At the DFT (r2SCAN) level, EuNiCu2 (R3m) shows a net spin moment of 1.76 μB/atom.

At the HSE06+D3(BJ) level, trigonal NbMo$_2$Se$_4$Te$_2$ (P3m1) shows a net spin moment of 0.10 μB/atom.

At the DFT (r2SCAN) level, cubic MnAl (Pm$\bar{3}$m) shows a net spin moment of 1.60 μB/atom.

At the AM05 level, rhombohedral VHg (R$\bar{3}$m) (remark: not the ground state) shows a net spin moment of 0.26 μB/atom.

According to DFT (r2SCAN), monoclinic Nb$_2$Co$_7$ (C2/m) (biaxial ε$_∥$ = +0.8%, (100) plane) has a net spin moment of 0.99 μB/atom.

According to BLYP, tetragonal W$_4$Fe (I4/m) has a net spin moment of 0.43 μB/atom.

According to r2SCAN+rVV10, orthorhombic CrCu$_5$ (Cmmm) (in the CrNi$_5$ lattice) has a net spin moment of 0.63 μB/atom.

According to DFT (r2SCAN), monoclinic Pt$_2$FeNi$_2$Si$_2$ (C2/m) (parallel spin configuration) has a net spin moment of 0.40 μB/atom.

According to PBEsol+SOC, orthorhombic CoZn (Pmmn) (in the PdZn lattice) has a net spin moment of 0.74 μB/atom.

At the N12 level, tetragonal AgNi$_2$VS$_4$ (P$\bar{4}$2m) shows a net spin moment of 0.20 μB/atom.

According to DFT (LDA), tetragonal MnFeSn$_2$ (P4/mmm) (remark: not the ground state) has a net spin moment of 0.92 μB/atom.

According to hybrid DFT (HSE06), tetragonal VAu$_5$As (P4/mmm) (remark: not the ground state) has a net spin moment of 0.44 μB/atom.

At the sX-LDA level, trigonal PbMoF$_6$ (P312) (uniaxial ε_[0001] = +3%, ε$_⊥$ = 0) shows a net spin moment of 0.25 μB/atom.

According to rMS-RPBEl, TmIn3 (Pm-3m) has a net spin moment of 0.36 μB/atom.

According to hybrid DFT (HSE06), cubic InCr$_4$NiSe$_8$ (F$\bar{4}$3m) (uniaxial ε_[001] = +2.25%, ε$_⊥$ = 0) has a net spin moment of 0.93 μB/atom.

At the optB88-vdW level, rhombohedral CrPt$_2$Al$_4$ (R$\bar{3}$m) shows a net spin moment of 0.00 μB/atom.

According to SOGGA11, rhombohedral GdCuO$_2$ (R$\bar{3}$m) has a net spin moment of 1.75 μB/atom.

At the PBE+U level, triclinic La$_3$CrReO$_9$ (P$\bar{1}$) shows a net spin moment of 0.00 μB/atom.

At the DFT-PBEsol level, orthorhombic Co$_6$PdNi$_5$ (Immm) shows a net spin moment of 1.15 μB/atom.

At the DFT-PBEsol level, hexagonal Co$_4$PdCu (P$\bar{6}$) shows a net spin moment of 1.18 μB/atom.

At the WC level, Ni5In (Cmmm) (spins alternating (100) planes) shows a net spin moment of 0.00 μB/atom.

At the DFT-PBEsol level, tetragonal CeCoSb$_2$ (P4/nmm) (biaxial ε$_∥$ = -0.8%, (110) plane) shows a net spin moment of 0.21 μB/atom.

At the DFT-PBEsol level, tetragonal CrCo$_5$ (P4/mmm) shows a net spin moment of 1.01 μB/atom.

According to DFT (r2SCAN), tetragonal YFeC$_2$ (P4/nmm) has a net spin moment of 0.52 μB/atom.